Calculated properties

- Cu$_{2}$InSn [Pmmn, No. 59], initial structure: P21/m: MS1 density of electronic states g(E) within roughly 0.2 eV on either side of the Fermi level 0.332 states/eV per atom, E − E(Pmmn) 0.00 meV atom⁻¹
- CrMnAl [I4mm, No. 107]: DFT (r2SCAN) density of electronic states g(E) within roughly 0.2 eV on either side of the Fermi level 0.507 states/eV per atom, Fermi-surface average of v$_{F}$ 3.347 10⁵ m/s, Voigt–Reuss–Hill shear modulus 143.4 GPa, VRH-averaged elastic modulus E 352.5 GPa, c$_{11}$ 415.0 GPa, c$_{12}$ 104.7 GPa
- InGa$_{4}$P$_{2}$N$_{2}$Sb [Cm, No. 8], at 5 GPa: BLYP density of electronic states g(E) within roughly 0.2 eV on either side of the Fermi level 0.109 states/eV per atom
- Sr$_{5}$LaN$_{4}$ [C2/m, No. 12], +1% biaxial strain parallel to (100), zero out-of-plane strain: DFT (r2SCAN) (remark: doubtful: the average over energy may be far from the value at the Fermi level itself, and can even change the other way) density of electronic states g(E) within roughly 0.2 eV on either side of the Fermi level 0.282 states/eV per atom
- LaHgGa [P63/mmc]: DFT-PBEsol density of electronic states g(E) within roughly 0.2 eV on either side of the Fermi level 0.793 states/eV per atom, Voigt–Reuss–Hill shear modulus 35.23 GPa, VRH-averaged elastic modulus E 89.77 GPa, c$_{11}$ 142.5 GPa, c$_{12}$ 45.38 GPa, c$_{13}$ 52.05 GPa
- BaAu2AlGa [Pmm2], +2.4% shear strain between [010] and [001]: DFT (r2SCAN) density of electronic states g(E) within roughly 0.2 eV on either side of the Fermi level 0.555 states/eV per atom, energy difference ΔE with respect to the unstrained lattice 1.124 meV atom⁻¹, stress in shear 0.643 GPa
- GaAl$_{3}$N$_{3}$Sb [Cm, No. 8]: HISS density of electronic states g(E) within roughly 0.2 eV on either side of the Fermi level 0.160 states/eV per atom
- Hf$_{2}$Ti$_{2}$Mn$_{3}$Ir [Pmmm, No. 47], (100) plane strained biaxially by +1.6%: DFT-PBEsol density of electronic states g(E) within roughly 0.2 eV on either side of the Fermi level 0.794 states/eV per atom, spin polarization around the Fermi energy -45.11 %, maximum atom-resolved spin moment 0.626 Bohr magnetons, energy difference ΔE with respect to the unstrained lattice 8.195 meV atom⁻¹, mean in-plane stress (negative in compression) 5.528 GPa
- Co2Pb5 [R-3m]: DFT-PBEsol density of electronic states g(E) within roughly 0.2 eV on either side of the Fermi level 0.668 states/eV per atom, Voigt–Reuss–Hill shear modulus 24.69 GPa, VRH-averaged elastic modulus E 66.32 GPa, c$_{11}$ 99.89 GPa, c$_{12}$ 52.44 GPa, c$_{13}$ 55.62 GPa
- IrPt$_{2}$AgAl$_{4}$ [Pmmm, No. 47]: DFT-PBEsol density of electronic states g(E) within roughly 0.2 eV on either side of the Fermi level 0.367 states/eV per atom
- AgCuSe6 [C2/m], +2% biaxial strain in the (100) plane: rev-vdW-DF2 density of electronic states g(E) within roughly 0.2 eV on either side of the Fermi level 0.349 states/eV per atom, energy difference ΔE with respect to the unstrained lattice 2.616 meV atom⁻¹, mean in-plane stress (negative in compression) 0.863 GPa
- Al$_{4}$NAsSb$_{2}$ [P3m1, No. 156], lattice parameters set to Ga$_{4}$NAsSb$_{2}$ values: DFT (r2SCAN) density of electronic states g(E) within roughly 0.2 eV on either side of the Fermi level 0.133 states/eV per atom
- HfFe5 [F-43m], -1% biaxial strain in the (001) plane: WC density of electronic states g(E) within roughly 0.2 eV on either side of the Fermi level 0.993 states/eV per atom, spin polarization around the Fermi energy -26.85 %, maximum atom-resolved spin moment 2.711 Bohr magnetons
- nickel carbide [P6$_{3}$22, No. 182], (10-10) plane strained biaxially by +0.75%: hybrid DFT (HSE06) density of electronic states g(E) within roughly 0.2 eV on either side of the Fermi level 0.383 states/eV per atom, energy difference ΔE with respect to the unstrained lattice 0.938 meV atom⁻¹, mean in-plane stress (negative in compression) 2.205 GPa
- NiZn$_{2}$Al [P6$_{3}$/mmc, No. 194], lattice parameters set to PtZn$_{2}$Al values: hybrid DFT (HSE06) density of electronic states g(E) within roughly 0.2 eV on either side of the Fermi level 0.215 states/eV per atom
- Y$_{4}$SnTe$_{4}$ [C2/m, No. 12], +1.5% biaxial strain parallel to (100), zero out-of-plane strain: DFT-PBEsol density of electronic states g(E) within roughly 0.2 eV on either side of the Fermi level 0.149 states/eV per atom, energy difference ΔE with respect to the unstrained lattice 3.435 meV atom⁻¹, mean in-plane stress (negative in compression) 1.257 GPa